Computed values

GGA-PBEsol run on monoclinic PdCo6 in C2/m, -2% biaxial strain in the (100) plane finished: net moment = 1.45 μB/atom
GGA-PBEsol run on trigonal NbMnP2 in P-3m1 finished: net moment = 0.43 μB/atom
BLYP run on orthorhombic CoRu3 in Pmm2 finished: net moment = 0.15 μB/atom
GGA-PBE run on rhombohedral Mn3MgNa2O8 in R-3m finished: net moment = 0.64 μB/atom